DFT results

compound & theory & remark & bond dissociation energy at 0 K [eV] \\
\hline
gas-phase dissociation Ir(MeCp)(CO)2 → Ir(CO)2 + MeCp & B2GP-PLYP-D3(BJ)//ωB97X-D3(BJ) & not checked against measurements & 4.39 \\
the gas-phase dissociation MoO2(OMe) → MoO(OMe) + O & PBE0-D3(BJ)//ωB97X-D3(BJ) & not checked against measurements & 6.11 \\
Br atom loss from gaseous GeFBr$_{2}$ to form GeFBr & B2GP-PLYP-D3(BJ)//ωB97X-D3(BJ) & not checked against measurements & 1.33 \\
Cl atom loss from gaseous ZrCl$_{4}$(AsH$_{3}$) to form ZrCl$_{3}$(AsH$_{3}$) & r²SCAN-D4//ωB97X-D3(BJ) & not checked against measurements & 4.77 \\
I atom loss from gaseous InI$_{3}$ to form InI$_{2}$ & B2GP-PLYP-D3(BJ)//ωB97X-D3(BJ) & not checked against measurements & 2.56 \\
reaction TaH(g) → Ta(g) + H(g) & B2GP-PLYP-D3(BJ)//ωB97X-D3(BJ) & not checked against measurements; a ground state's spin is unsure; an atom's spin-orbit lowering may be too small & 2.27 \\
H atom loss from gaseous TiHCl$_{3}$ to form TiCl$_{3}$ & PBE0-D3(BJ)//ωB97X-D3(BJ) & not checked against measurements & 1.99 \\
H atom loss from gaseous CoHF$_{2}$ to form CoF$_{2}$ & r²SCAN-D4//ωB97X-D3(BJ) & not checked against measurements & 1.74 \\